First-principles data

Calculations on K$_{4}$GeO$_{3}$(NH$_{2}$)$_{2}$ [P2$_{1}$/c] with r2SCAN shifted to the HSE06 gap yield an onset of direct absorption at 1 per μm of 4.13 eV, a theoretical onset above band gap of 0.09 eV, an onset of direct absorption at 10 per μm of 6.03 eV, a direct absorption at 589 nm of 0.00 per μm and an efficiency of an ideal solar cell 0.5 μm thick by direct absorption of 0.0 %.
Calculations on Gd$_{3}$Lu$_{13}$O$_{24}$ (gadolinium lutetium oxide) [C2] with r2SCAN shifted to the HSE06 gap yield an onset of direct absorption at 1 per μm of 5.29 eV, a theoretical onset above band gap of 0.06 eV, an onset of direct absorption at 10 per μm of 6.38 eV, a direct absorption at 589 nm of 0.00 per μm and an efficiency of an ideal solar cell 0.5 μm thick by direct absorption of 0.0 %.
With r2SCAN+rVV10 shifted to the HSE06 gap, we obtain for Rb$_{3}$TbHo$_{2}$Se$_{6}$ (rubidium terbium holmium selenide) [C2/m] (remark: 4f levels left out) an onset of direct absorption at 1 per μm of 3.51 eV, a theoretical onset above band gap of 0.81 eV, an onset of direct absorption at 10 per μm of 3.59 eV, a direct absorption at 589 nm of 0.00 per μm and an efficiency of an ideal solar cell 0.5 μm thick by direct absorption of 0.9 %.
With r2SCAN+U shifted to the HSE06 gap, we obtain for MnSiF$_{6}$ [P2$_{1}$/c] an onset of direct absorption at 1 per μm of 7.39 eV, a theoretical onset above band gap of 0.56 eV, an onset of direct absorption at 10 per μm of 9.79 eV, a direct absorption at 589 nm of 0.00 per μm and an efficiency of an ideal solar cell 0.5 μm thick by direct absorption of 0.0 %.
With r2SCAN+rVV10 shifted to the HSE06 gap, we obtain for CaGeBr4 [C2/m] an onset of direct absorption at 1 per μm of 3.63 eV, a theoretical onset above band gap of 0.25 eV, an onset of direct absorption at 10 per μm of 4.24 eV, a direct absorption at 589 nm of 0.00 per μm and an efficiency of an ideal solar cell 0.5 μm thick by direct absorption of 0.7 %.
With r2SCAN shifted to the HSE06 gap, we obtain for MgZn2BeO4 [I-42m] an onset of direct absorption at 1 per μm of 4.00 eV, a theoretical onset above band gap of 0.02 eV, an onset of direct absorption at 10 per μm of 4.81 eV, a direct absorption at 589 nm of 0.00 per μm and an efficiency of an ideal solar cell 0.5 μm thick by direct absorption of 0.0 %.
Calculations on LaCr$_{4}$Am$_{3}$O$_{12}$ (lanthanum chromium americium oxide) [Pm] with r2SCAN+U shifted to the HSE06 gap yield an onset of direct absorption at 1 per μm of 2.85 eV, a theoretical onset above band gap of 0.04 eV, an onset of direct absorption at 10 per μm of 3.07 eV, a direct absorption at 589 nm of 0.00 per μm and an efficiency of an ideal solar cell 0.5 μm thick by direct absorption of 6.5 %.
With r2SCAN shifted to the HSE06 gap, we obtain for Cs$_{2}$HoTmO$_{4}$ (cesium holmium thulium oxide) [P$\bar{3}$m1] (remark: 4f levels left out) an onset of direct absorption at 1 per μm of 4.46 eV, a theoretical onset above band gap of 0.32 eV, an onset of direct absorption at 10 per μm of 5.82 eV, a direct absorption at 589 nm of 0.00 per μm and an efficiency of an ideal solar cell 0.5 μm thick by direct absorption of 0.0 %.
With r2SCAN+rVV10 shifted to the HSE06 gap, we obtain for (BCl$_{3}$)(BI$_{2}$Cl) [Pm] an onset of direct absorption at 1 per μm of 4.44 eV, a theoretical onset above band gap of 0.50 eV, an onset of direct absorption at 10 per μm of 4.60 eV, a direct absorption at 589 nm of 0.00 per μm and an efficiency of an ideal solar cell 0.5 μm thick by direct absorption of 0.0 %.
With r2SCAN+U shifted to the HSE06 gap, we obtain for Li$_{2}$Mn(CO$_{3}$)(SO$_{4}$) [P2$_{1}$/m] an onset of direct absorption at 1 per μm of 6.22 eV, a theoretical onset above band gap of 0.42 eV, an onset of direct absorption at 10 per μm of 7.63 eV, a direct absorption at 589 nm of 0.00 per μm and an efficiency of an ideal solar cell 0.5 μm thick by direct absorption of 0.0 %.
Calculations on Na2CeNpBr8 [P-1] with r2SCAN+U shifted to the HSE06 gap yield an onset of direct absorption at 1 per μm of 3.57 eV, a theoretical onset above band gap of 0.21 eV, an onset of direct absorption at 10 per μm of 5.43 eV, a direct absorption at 589 nm of 0.00 per μm and an efficiency of an ideal solar cell 0.5 μm thick by direct absorption of 1.0 %.
With r2SCAN+rVV10 shifted to the HSE06 gap, we obtain for Ba$_{3}$Sr$_{2}$CaS$_{6}$ (barium strontium calcium sulfide) [C2/m] an onset of direct absorption at 1 per μm of 3.50 eV, a theoretical onset above band gap of 0.36 eV, an onset of direct absorption at 10 per μm of 3.70 eV, a direct absorption at 589 nm of 0.00 per μm and an efficiency of an ideal solar cell 0.5 μm thick by direct absorption of 1.1 %.
With r2SCAN shifted to the HSE06 gap, we obtain for BiTaO$_{4}$ (bismuth tantalum oxide) [Pnc2] an onset of direct absorption at 1 per μm of 4.65 eV, a theoretical onset above band gap of 0.17 eV, an onset of direct absorption at 10 per μm of 4.72 eV, a direct absorption at 589 nm of 0.00 per μm and an efficiency of an ideal solar cell 0.5 μm thick by direct absorption of 0.0 %.
With r2SCAN+U+rVV10 shifted to the HSE06 gap, we obtain for Rb$_{2}$VCl$_{4}$F$_{2}$ [C2/m] an onset of direct absorption at 1 per μm of 3.65 eV, a theoretical onset above band gap of 0.64 eV, an onset of direct absorption at 10 per μm of 3.90 eV, a direct absorption at 589 nm of 0.00 per μm and an efficiency of an ideal solar cell 0.5 μm thick by direct absorption of 0.9 %.
With r2SCAN+U shifted to the HSE06 gap, we obtain for In$_{2}$VO$_{5}$ (indium vanadium oxide) [Cmcm] an onset of direct absorption at 1 per μm of 2.84 eV, a theoretical onset above band gap of 0.10 eV, an onset of direct absorption at 10 per μm of 4.43 eV, a direct absorption at 589 nm of 0.00 per μm and an efficiency of an ideal solar cell 0.5 μm thick by direct absorption of 5.3 %.
Calculations on C$_{16}$H$_{13}$BrO [P$\bar{1}$] with r2SCAN+rVV10 shifted to the HSE06 gap yield an onset of direct absorption at 1 per μm of 3.31 eV, a theoretical onset above band gap of 0.07 eV, an onset of direct absorption at 10 per μm of 3.39 eV, a direct absorption at 589 nm of 0.00 per μm and an efficiency of an ideal solar cell 0.5 μm thick by direct absorption of 2.1 %.